the reaction H2O* → OH* + H* on Ru(10-15) precovered with 1.8 PhEt per nm² (1.69 nm² cell, PhEt: ethylbenzene) was studied in harmonic transition-state theory on optB88-vdW//rev-vdW-DF2 (remark: the same calculation in rev-vdW-DF2 missed its lab check on clean surfaces' barriers), where its log₁₀ of the forward rate constant kf (s⁻¹) at 200 °C equals 7.4, its log₁₀ of the forward rate constant kf (s⁻¹) at 300 °C equals 8.4, its log₁₀ of the forward rate constant kf (s⁻¹) at 400 °C equals 9.0 and its log10 of the reverse rate constant in s⁻¹ at 300 °C, per site at unit coverages equals 0.2.
CH3C* → CH3* + C* on Co/Si-terminated CoSi2(110) was studied in harmonic transition-state theory on r²SCAN+rVV10//rev-vdW-DF2 (remark: the same calculation in rev-vdW-DF2 missed its lab check on barriers), where its log₁₀ of the forward rate constant kf (s⁻¹) at 200 °C equals -9.0, its log₁₀ of the forward rate constant kf (s⁻¹) at 300 °C equals -5.1, its log₁₀ of the forward rate constant kf (s⁻¹) at 400 °C equals -2.4 and its log10 of the reverse rate constant in s⁻¹ at 300 °C, per site at unit coverages equals 1.1.